Q: What does r2SCAN meta-GGA give for the La₁₅CuO₂₄(111) surface in I4/m, No. 87 (remark: perhaps lowered by a distortion)?
A: The surface energy is 0.78 J/m².

Q: What does HSE06 hybrid DFT give for Cd₃Si₂I₆F₈ in P3̄, No. 147?
A: The computed least direct gap is 3.67 eV and the computed band gap with spin-orbit coupling is 3.12 eV.

Q: What does r2SCAN+U+rVV10 give for CuPd(HCO₃)(NO₃)₃ in P1̄, No. 2?
A: The shear modulus is 10 GPa and the Young's modulus is 26 GPa.

Q: What does r2SCAN+U+rVV10 give for Cu₅CdSi₈O₂₀(OH)₄ in P1̄, No. 2?
A: The volume is 10.9 Å³ per atom.

Task: estimate the r2SCAN meta-GGA result for quaternary Heusler MnCoNiSn.
Answer: volume 13.8 Å³ per atom

Task: estimate the r2SCAN meta-GGA result for NaSrInO₃ in C2/m, No. 12.
Answer: volume 13.7 Å³ per atom

Q: What does r2SCAN meta-GGA give for La₃S₂F₂ in R3̄m, No. 166?
A: The net moment is 0.00 μB per atom.

Task: estimate the r2SCAN meta-GGA result for Na₄LiCu₅O₆F₂ in P2₁/m, No. 11.
Answer: energy of formation -1.47 eV per atom